DFT results

HSE06-D3(BJ)//r2SCAN+rVV10 with a ωB97M-V cluster correction run on Si(111) with one H on each top Si atom, etch step (*Si)SiHCl2 + H(g) → *Si• + SiH2Cl2(g) (H• breaking the last Si-Si back bond), 1.15 nm² supercell (remark: not checked against measurements) finished: energy of the separated products relative to the separated reactants = -0.81 eV, E(adsorbed products) − E(separated reactants) = -1.17 eV, E_des of the gaseous product = 0.36 eV